| Crystal | Space group | Theory | Volume [Å³/atom] |
|---|---|---|---|
| BaMgOS | Cmcm, No. 63 | HSE06 | 20.4 |
| IrNi2Y3 | P4/mmm, No. 123 | HSE03 | 19.4 |